## BN (space group F-43m), Co on B's site, charge 0, spin 1, about Cs symmetry, nucleus: N with 3 B at 1.51 to 1.55 Å and 1 Co at 1.77 Å, 1.77 Å from the atom with the most spin
r²SCAN on HSE06 geometries results
remark: the sign means little, as η is near 1
¹⁴N nuclear quadrupole coupling constant: -0.64 MHz

## AlN, beryllium–hydrogen defect pair (Be<sub>Al</sub>–H<sub>i</sub>), charge -1, spin 1/2, about Cs symmetry, nucleus: N with 4 Al at 1.87 to 1.92 Å and 1 H at 2.14 Å, 2.14 Å from the atom with the most spin
r²SCAN on HSE06 geometries results
remark: this charge is never the stable one
¹⁴N nuclear quadrupole coupling constant: 0.14 MHz
Voronoi atomic spin population ρ: 0.053 electrons